Calculated properties

amorphous In-Ga-Zn oxide (In:Ga:Zn = 1:2:1), Ga atom (with a share of the trapped electrons; neighbours O at 1.86, 1.88 and 1.91 Å; nearest metal In at 2.76 Å; 1.31 Å from the defect) at an O vacancy with one H 3.9 Å away (charge -1; as H on metal; the missing O was bonded to 2 Ga and 1 Zn; the metals nearest to the vacant site are Ga at 1.3 Å, Ga at 2.1 Å, In at 2.1 Å, Ga at 3.3 Å and Ga at 3.4 Å) by r2SCAN meta-GGA (remark: a learned potential made the glass; metals trap two of the electrons, and in HSE06 such forms are almost never as stable as charge +1) -> number of s electrons gained within the atom's sphere on introducing the defect 0.08